Si(100)-(2×1), with one OH and one H on each dimer, and every OH on the same side of the row, after 3.4 exchanges per nm² of OH for Cl, one impact of a neutral 25 eV Ar atom, 0° incidence, line of flight 1.39 Å from Cl located 1.9 Å above the top and 1.74 Å from Si located 0.1 Å under the top, surface temperature 0 K
functional: r²SCAN molecular dynamics
remark: one trajectory, not a mean
greatest recoil energy of any of the slab's Cl atoms: 5.84 eV

amorphous In-Ga-Zn oxide (In:Ga:Zn = 3:1:1), O atom (bonded to 3 In and 1 Ga; 3.09 Å from the defect) at an O vacancy (charge +2; the missing O was bonded to 1 In, 1 Ga and 1 Zn; nearest metals In at 2.1 Å, Ga at 2.1 Å, Zn at 2.4 Å, In at 3.2 Å and Ga at 3.3 Å)
functional: r2SCAN
remark: not checked against measurements; a learned potential made the glass; without the cell's charged background, about 0.2 eV higher per unit of positive charge; with the core hole its sign may differ
initial-state O 1s binding-energy shift (relative to its element's mean in the defect-free film): 0.51 eV
initial-state O 1s binding-energy shift (relative to the same atom without the defect): -0.01 eV

V_O–NH complex near the a-HfO$_{2}$/monolayer WSe$_{2}$ interface, in the amorphous HfO$_{2}$, 2.0 Å away from interface 1
functional: HSE06+D3(BJ)
remark: one site in one model; the passivant doesn't stay bonded at the defect; this method missed its lab check
isotropic H-1 hyperfine coupling of the atom with the most spin (charge state -1): 993.9 MHz

α-cristobalite SiO2(101) with 4.9 single silanols per nm², gain peak (mostly the umbrella of CH3 bonded to Al; the higher in wavenumber of 2 such) in the infrared difference spectrum (after less before, reacting groups only, field normal to the surface, 20 cm-1 line width) of the step O-SiMe3* + [AlMe2(OiPr)]2 → O-Al2Me3(OiPr)2* + SiMe4 (earlier: SiMe3(NMe2) binds at O-H and loses NMe2 as HNMe2), 1.6 nm² cell
functional: r²SCAN+rVV10
remark: such values missed their lab check in r2SCAN+rVV10; the product may have lower forms
harmonic wavenumber: 1213 cm-1

the reaction SiH3Cl* → SiH2Cl* + H* on Si-terminated NbSi2(10-12) precovered with 6.5 Br per nm², 1.53 nm² cell
functional: rev-vdW-DF2
remark: not checked against measurements; the surface itself rearranges
reaction energy (each species adsorbed separately): 0.01 eV

pristine (110) surface of rutile SnO$_{2}$, ordered monolayer of the thiol C11H22S (R-SH → RS* + H*, R = undec-10-enyl, H* on a surface anion), surface density 3.11 molecules per nm², 2 in each cell
functional: rev-vdW-DF2
remark: this kind of calculation missed its lab check; sensitive to the slab's thickness
monolayer thickness (from the uncoated surface's top atom to the molecules', not counting H): 8.9 Å

clean Al(111) + 3.6 O/nm², recoil ejection of AlO from the surface, whole-group outward normal kick of AlO (shared ligands counted), surface bonds 6 Al-Al + 1 Al-O + 2 O-Al, Al depth 0.61 Å below the highest atom, 0.83 nm² cell at 0 K
functional: r²SCAN molecular dynamics
remark: this method missed its lab check on differences between elements' cohesive energies; the threshold for a recoil of one of its atoms alone could be quite different
threshold recoil energy: 12.2 eV
ratio of the threshold recoil energy to the frozen-atom removal energy: 1.54

interstitial H near the SiO$_{2}$/4H-SiC interfaces on both polar faces (model 3), interface 1, SiO$_{2}$ against the Si face ((0001)) of 4H-SiC, 4.9 Å into the 4H-SiC, bonded to 1 C and 1 Si when charged +1, to 3 Si when charged -1
functional: HISS
remark: one site in one model; the same calculation in HSE06 missed its lab check
transition level above valence band of 4H-SiC (+1/-1): 2.19 eV

amorphous In-Ga-Zn oxide (In:Ga:Zn = 1:4:1), O atom (bonded to 1 In and 2 Ga; 3.22 Å from the defect) at an O vacancy holding one H (charge -1; as H on metal; the missing O was bonded to 1 In, 1 Ga and 1 Zn; nearest metals Ga at 1.5 Å, In at 1.8 Å, Zn at 2.3 Å, In at 3.4 Å and Ga at 3.6 Å)
functional: HSE06 on r²SCAN geometries
remark: such values missed their lab check; a learned potential made the glass; metals trap two of the electrons, and in HSE06 such forms are almost never as stable as charge +1
quadrupole coupling C_Q of ¹⁷O: 6.50 MHz

a single Ir adatom at an A step (with a square microfacet) of Hf(0001)
functional: RPBE
remark: the same calculation in r2SCAN+rVV10 missed its lab check on metal adatoms; the program warned about an electronic state; the slab's magnetism may be an artefact
adsorption energy at the step's foot, from the free atom (negative if bound): -8.437 eV

Ni substituting for Sc at the Σ3 (112)[1-10] symmetric tilt grain boundary in L12 Al3Sc, one solute atom per 1.64 nm²
functional: r2SCAN
remark: not checked against measurements; the host has moments that may be an artifact; the cut leaves faces that lie above the crystal's plain ones
Rice-Wang change in the work of separation per solute atom (negative if embrittling) (solute at its most stable site on either fracture surface): -1.00 eV
change in the work of separation per area (solute at its most stable site on either fracture surface): -0.10 J/m²
free-surface segregation energy from a substitutional site in bulk Al3Sc (negative if bound) (solute at its most stable site on either fracture surface): -2.12 eV

gaseous In(OiPr)3, name: triisopropoxoindium
functional: binary-encounter-Bethe (BEB) theory on Hartree-Fock orbitals with an ωB97M-V threshold
remark: this method missed its lab check
peak total electron-impact ionization cross section: 32.4 Å²

indium zinc oxide (amorphous, 5 In per 1 Zn), O atom (bonded to 3 In and 1 Zn; 3.84 Å from the defect) at an O vacancy holding one H (charge -1; as H on metal; the missing O was bonded to 4 In; nearest metals In at 1.9 Å, In at 2.0 Å, In at 2.3 Å, In at 2.9 Å and Zn at 3.7 Å)
functional: LAK on r²SCAN geometries
remark: such values missed their lab check; a learned potential made the glass; it may ionize in a larger cell; metals trap two of the electrons, and in HSE06 such forms are almost never as stable as charge +1
quadrupole coupling C_Q of ¹⁷O: -1.39 MHz

zinc-blende ZnS in F-43m, Cr on Zn's site, in its lowest form at each charge
functional: HSE06
remark: not checked against measurements
lowest principal value of the elastic dipole (positive if it expands the crystal) (charge +1, Fermi level at the valence band top): 0.1 eV
middle principal value of the elastic dipole (positive if it expands the crystal) (charge +1, Fermi level at the valence band top): 0.4 eV
highest principal value of the elastic dipole (positive if it expands the crystal) (charge +1, Fermi level at the valence band top): 4.5 eV

hydroxylated wurtzite ZnO(10$\bar{1}$0), with 3.0 terminal OH, 3.0 bridging OH and 3.0 H$_{2}$O per nm² of surface, F atom (in F5W; bonded to W) of the adsorbed product of the step O-H* + WF6 → O-WF5* + HF, adsorption density 0.75 nm⁻²
functional: r²SCAN on r²SCAN+rVV10 geometries
remark: the product may have lower forms; less sure, as electrons probably drifted into a level that the hole pulls down
Bader charge of F (with the core hole, counting its charge): 0.05 e
adsorbate's gain of Bader electrons with the core hole (which overstates the charge transfer): 0.29

a-In–Ga–Zn–O with cation ratio In:Ga:Zn = 1:1:2, O atom (of a hydroxyl; neighbours Ga at 1.85 Å (which has 4 O), In at 2.16 Å (5 O); H at 0.990 Å; 0.99 Å from the defect) at interstitial H (charge +1; as a hydroxyl; nearest metals Ga at 2.4 Å, Ga at 2.6 Å, In at 2.8 Å, Zn at 3.1 Å and In at 3.3 Å)
functional: r²SCAN with a full core hole
remark: such values missed their lab check; a learned potential made the glass
shift of the onset of the O K-edge absorption (relative to the same atom without the defect): 2.30 eV
shift of the centroid of the O K-edge absorption (relative to the same atom without the defect): 0.77 eV

wurtzite Al$_{0.67}$Sc$_{0.33}$N with Hf on 8.33% of the cation sites and C on 8.33% of the anion sites, fully relaxed, single Al$_{28}$Sc$_{16}$Hf$_{4}$C$_{4}$N$_{44}$ SQS
functional: PBEsol
remark: the same calculation in r2SCAN+rVV10 missed its lab check
optical permittivity perpendicular to c: 6.02
optical permittivity along c: 6.62

C$_{2}$H$_{4}$/Ge(100)-(2×1)-Cl (one Cl bonded to each dimer atom), associative (non-dissociative) adsorption at 0.78 nm⁻²
functional: r²SCAN+rVV10
remark: at best metastable, as a reacted form is lower in r2SCAN+rVV10
net Bader charge on the adsorbate: 0.00 e
vacuum level shift on adsorption: -0.04 eV

am-In$_{2}$O$_{3}$, O atom (bonded to 3 In; 3.05 Å from the defect) at an O vacancy (charge 0; the missing O was bonded to 3 In; nearest metals In at 1.8 Å, In at 2.0 Å, In at 2.6 Å, In at 3.5 Å and In at 3.8 Å)
functional: HSE06 on r²SCAN geometries
remark: such values missed their lab check; a learned potential made the glass; the structure isn't a minimum in HSE06
quadrupole coupling C_Q of ¹⁷O: 6.01 MHz

alpha-Al2O3 in R-3c, Te on O's site, net spin 1 μB at charge +3 and 0 μB at charge +2, in a metastable form at charge +3
functional: HSE06
remark: one charge is never the lowest (negative U); such values missed their lab check
emission width at 0 K (electron capture at charge +3): 0.69 eV
emission width at 0 K (hole capture at charge +2): 0.62 eV

thermal ALD of W on W(110) from WBr5, then CH3CH2OH, doses: 10 Pa for 2 s then 100 Pa for 10 s, with 5 s purges
functional: a mean-field microkinetic model on optB88-vdW//rev-vdW-DF2 (worse than guessing on published processes)
remark: this model missed its lab check; no growth of W, with solid C favoured; that may be false, as this functional puts deposition too far uphill; not yet steady
net W growth per cycle (400 °C): -0.014 atoms/nm²

gaseous P(NMe2)2, name: bis(dimethylamido)phosphorus
functional: G0W0@ωB97X-D3(BJ)//ωB97X-D3(BJ)
remark: not checked against measurements
binding energy of occupied level 7 (counted from the highest, with levels of like energy grouped): 11.1 eV
binding energy of occupied level 8 (counted from the highest, with levels of like energy grouped): 12.7 eV
binding energy of occupied level 9 (counted from the highest, with levels of like energy grouped): 13.2 eV
binding energy of occupied level 10 (counted from the highest, with levels of like energy grouped): 14.0 eV
binding energy of occupied level 11 (counted from the highest, with levels of like energy grouped): 14.3 eV
binding energy of occupied level 12 (counted from the highest, with levels of like energy grouped): 15.0 eV

amorphous HfO$_{2}$ with a surface OH density of 6.7 nm⁻², surface O atom (bonded to H and Hf, and to Si of the adsorbate; 0.1 Å below the adsorbate-free surface's top heavy atom; one of 2 alike) beside intact adsorbed SiI4, adsorption density 0.84 nm⁻²
functional: r²SCAN on r²SCAN+rVV10 geometries
remark: one small patch, and a learned potential made the glass; at best metastable, as a reacted form is lower
Bader charge of O (ground state): -1.47 e
Bader charge of O (with the core hole, counting its charge): -0.93 e
range of the initial-state O 1s shifts over the like atoms (highest less lowest): 0.18 eV

N out-diffusion at Al-terminated Al$_{3}$Ti(110), nitrogen overlayer of 10.0 atoms/nm² (7 per cell), most loosely bound atom migrating from its most stable interstitial site in the top 2.15 Å to its most stable adsorption site, others left adsorbed
functional: RPBE on rescaled rev-vdW-DF2 geometries
remark: not checked against measurements; the layer reconstructs the surface, and other reconstructions may be lower; a whole plane shifted sideways, so it may depend on the slab's size; metastable, as a structure with a displaced host atom lies lower; the highest saddle may be that of a move along the surface; the saddle leads to a state with a displaced host atom; not the effective barrier, as the route passes a lower minimum that would trap the atom
energy of the saddle point relative to the starting site (without zero-point energy): 0.98 eV